First-principles data

formula, symmetry, system, functional, remark, result
RbGdTiO4, P-421m, -, r²SCAN, -, Wulff-averaged surface energy 0.34 J/m²; proportion of the equilibrium particle surface occupied by the dominant facet type 78 %; Wulff shape flatness 6.12; elongation of the Wulff shape 1; equilibrium crystal shape (ECS) sphericity Ψ 0.55; formation energy of a 5 nm nanoparticle -3.152 eV/atom
perovskite TiYO3, -, -, r²SCAN, -, Wulff-averaged surface energy 1.39 J/m²; proportion of the equilibrium particle surface occupied by the dominant facet type 55 %; Wulff shape flatness 1; elongation of the Wulff shape 1.06; equilibrium crystal shape (ECS) sphericity Ψ 0.93; formation energy of a 5 nm nanoparticle -3.403 eV/atom
rubidium niobate, #99, -, r2SCAN+rVV10, with most of the surface rearranged, Wulff-averaged surface energy 0.76 J/m²; proportion of the equilibrium particle surface occupied by the dominant facet type 64 %; Wulff shape flatness 1.02; equilibrium crystal shape (ECS) sphericity Ψ 0.85; formation energy of a 5 nm nanoparticle -2.672 eV/atom
GeSi3, P-4m2, face: (0 0 1), r2SCAN+rVV10, -, Wulff-averaged surface energy 1.57 J/m²; Wulff shape flatness 1; elongation of the Wulff shape 1.08; equilibrium crystal shape (ECS) sphericity Ψ 0.96; formation energy of a 5 nm nanoparticle 0.258 eV/atom
NbSe2I2, #12, -, r2SCAN+rVV10, -, Wulff-averaged surface energy 0.20 J/m²; proportion of the equilibrium particle surface occupied by the dominant facet type 44 %; Wulff shape flatness 2.11; elongation of the Wulff shape 1.06; equilibrium crystal shape (ECS) sphericity Ψ 0.84; formation energy of a 5 nm nanoparticle -0.621 eV/atom
trirubidium heptaphosphide, #147, -, r2SCAN+rVV10, -, Wulff-averaged surface energy 0.23 J/m²; proportion of the equilibrium particle surface occupied by the dominant facet type 34 %; Wulff shape flatness 1.08; elongation of the Wulff shape 1; equilibrium crystal shape (ECS) sphericity Ψ 0.95; formation energy of a 5 nm nanoparticle -0.423 eV/atom
ThCaGeTe, #123, face: (0 0 1), r2SCAN+rVV10, -, Wulff-averaged surface energy 0.71 J/m²; proportion of the equilibrium particle surface occupied by the dominant facet type 64 %; Wulff shape flatness 1.11; elongation of the Wulff shape 1; equilibrium crystal shape (ECS) sphericity Ψ 0.80; formation energy of a 5 nm nanoparticle -1.053 eV/atom
Sn2Ta3Hf3C4, #164, -, r²SCAN, -, Wulff-averaged surface energy 1.76 J/m²; Wulff shape flatness 1.03; elongation of the Wulff shape 1; equilibrium crystal shape (ECS) sphericity Ψ 0.92; formation energy of a 5 nm nanoparticle -0.503 eV/atom
NaTi2O2N, P-3m1, -, r²SCAN, -, Wulff-averaged surface energy 1.08 J/m²; proportion of the equilibrium particle surface occupied by the dominant facet type 86 %; Wulff shape flatness 1.2; elongation of the Wulff shape 1; equilibrium crystal shape (ECS) sphericity Ψ 0.84; formation energy of a 5 nm nanoparticle -2.397 eV/atom
TiThLaTlO6, #129, -, r²SCAN, -, Wulff-averaged surface energy 0.23 J/m²; proportion of the equilibrium particle surface occupied by the dominant facet type 78 %; Wulff shape flatness 8.17; elongation of the Wulff shape 1; equilibrium crystal shape (ECS) sphericity Ψ 0.49; formation energy of a 5 nm nanoparticle -3.245 eV/atom
Ca4P2I, R-3m, -, r2SCAN+rVV10, -, Wulff-averaged surface energy 0.52 J/m²; elongation of the Wulff shape 1; formation energy of a 5 nm nanoparticle -1.218 eV/atom
Ti4GeC3, R-3m, -, r²SCAN, -, Wulff-averaged surface energy 1.70 J/m²; Wulff shape flatness 1; elongation of the Wulff shape 1.06; equilibrium crystal shape (ECS) sphericity Ψ 0.83; formation energy of a 5 nm nanoparticle -0.750 eV/atom
Er3Zn4Si4, P-3m1, -, r²SCAN, -, Wulff-averaged surface energy 1.01 J/m²; proportion of the equilibrium particle surface occupied by the dominant facet type 37 %; Wulff shape flatness 1.72; elongation of the Wulff shape 1; equilibrium crystal shape (ECS) sphericity Ψ 0.87; formation energy of a 5 nm nanoparticle -0.374 eV/atom
sodium tetrasilicate, #12, -, r²SCAN, -, Wulff-averaged surface energy 0.33 J/m²; proportion of the equilibrium particle surface occupied by the dominant facet type 58 %; Wulff shape flatness 1.94; elongation of the Wulff shape 3.03; equilibrium crystal shape (ECS) sphericity Ψ 0.64; formation energy of a 5 nm nanoparticle -2.757 eV/atom
Al10TaHf2NaSi, #129, -, r²SCAN, -, Wulff-averaged surface energy 0.59 J/m²; proportion of the equilibrium particle surface occupied by the dominant facet type 73 %; Wulff shape flatness 5.31; elongation of the Wulff shape 1; equilibrium crystal shape (ECS) sphericity Ψ 0.60; formation energy of a 5 nm nanoparticle -0.221 eV/atom
Nb4Ge4Sb3Te, P4mm, -, r²SCAN, -, Wulff-averaged surface energy 0.68 J/m²; proportion of the equilibrium particle surface occupied by the dominant facet type 60 %; Wulff shape flatness 3.3; elongation of the Wulff shape 1; equilibrium crystal shape (ECS) sphericity Ψ 0.73; formation energy of a 5 nm nanoparticle -0.216 eV/atom
ZrYN2, #166, -, r²SCAN, -, Wulff-averaged surface energy 1.35 J/m²; proportion of the equilibrium particle surface occupied by the dominant facet type 100 %; Wulff shape flatness 1; elongation of the Wulff shape 1.01; equilibrium crystal shape (ECS) sphericity Ψ 0.81; formation energy of a 5 nm nanoparticle -1.809 eV/atom
K4Si5O12, #82, -, r²SCAN, -, Wulff-averaged surface energy 0.23 J/m²; proportion of the equilibrium particle surface occupied by the dominant facet type 77 %; Wulff shape flatness 1; elongation of the Wulff shape 4.24; equilibrium crystal shape (ECS) sphericity Ψ 0.70; formation energy of a 5 nm nanoparticle -2.680 eV/atom
Sn2Zr7C6, #164, -, r²SCAN, -, Wulff-averaged surface energy 1.18 J/m²; proportion of the equilibrium particle surface occupied by the dominant facet type 56 %; Wulff shape flatness 2.64; elongation of the Wulff shape 1; equilibrium crystal shape (ECS) sphericity Ψ 0.74; formation energy of a 5 nm nanoparticle -0.694 eV/atom
SnTiYKO6, #14, -, r2SCAN+rVV10, -, Wulff-averaged surface energy 0.66 J/m²; proportion of the equilibrium particle surface occupied by the dominant facet type 68 %; Wulff shape flatness 3.66; elongation of the Wulff shape 1.11; equilibrium crystal shape (ECS) sphericity Ψ 0.67; formation energy of a 5 nm nanoparticle -2.838 eV/atom
MnTaSb, #129, -, r²SCAN, -, Wulff-averaged surface energy 0.91 J/m²; proportion of the equilibrium particle surface occupied by the dominant facet type 48 %; Wulff shape flatness 2.25; elongation of the Wulff shape 1; formation energy of a 5 nm nanoparticle 0.000 eV/atom
Al6Zn14La4Ba2Na, #139, -, r2SCAN+rVV10, -, Wulff-averaged surface energy 0.62 J/m²; proportion of the equilibrium particle surface occupied by the dominant facet type 63 %; Wulff shape flatness 3.41; elongation of the Wulff shape 1; equilibrium crystal shape (ECS) sphericity Ψ 0.72; formation energy of a 5 nm nanoparticle -0.246 eV/atom
CuLuO2, #194, -, r²SCAN, -, Wulff-averaged surface energy 1.11 J/m²; proportion of the equilibrium particle surface occupied by the dominant facet type 61 %; Wulff shape flatness 1; elongation of the Wulff shape 1.6; equilibrium crystal shape (ECS) sphericity Ψ 0.91; formation energy of a 5 nm nanoparticle -2.442 eV/atom
Bi2Pt5Sc, #139, -, r²SCAN, -, Wulff-averaged surface energy 0.29 J/m²; proportion of the equilibrium particle surface occupied by the dominant facet type 86 %; Wulff shape flatness 10.57; elongation of the Wulff shape 1; equilibrium crystal shape (ECS) sphericity Ψ 0.43